Calculated properties

| Crystal | Space group | Case | Theory | Result |
|---|---|---|---|---|
| 3C-GaP | - | H interstitial next to a missing Ga atom (H_i–v_Ga), charge state 0, S = 1, approximately C_3v symmetry | r2SCAN on HSE06 geometries | net spin on all the Ga atoms 0.14 electrons; net spin on all the H atoms 0.04 electrons; net spin on all the P atoms 1.82 electrons |
| bixbyite In2O3 | Ia-3 | Ga on In's site next to Mo on In's site, charge +1, spin 1, on the In site with 6 O at a mean 2.18 Å and the In site with 6 O at a mean 2.19 Å, about C1 symmetry | DFT-HSE06 | net spin on all the Ga atoms 0.01 electrons; net spin on all the In atoms 0.05 electrons; net spin on all the Mo atoms 1.63 electrons; net spin on all the O atoms 0.31 electrons |